Task: estimate the LAK on r2SCAN geometries result for an O atom (bonded to 2 Ga and 1 Zn at 1.87 to 2.00 Å) in amorphous InGaZnO<sub>4</sub> quenched at 270 K/ps (non-defective cell, melt-quench realization 3) (remark: such values missed their lab check; a learned potential made the glass).
Answer: NQCC C_Q for ¹⁷O 5.37 MHz

Task: estimate the GGA-PBEsol result for the band of the C-C stretch of CH bonded to two C and Hf (mixed with the bend of CH bonded to two C and Hf; the 2nd highest in wavenumber of 3 such; 6 modes per cell) at the reacting site after the step O-H* + Hf(MeCp)2Me(OMe) → O-Hf(MeCp)2(OMe)* + CH4 on SiO<sub>2</sub>(101) (α-cristobalite, 4.9 single silanols/nm²) (in-plane cell area of 1.6 nm²) (remark: the product may have lower forms).
Answer: average length of the bonds undergoing the stretching vibration 1.419 Å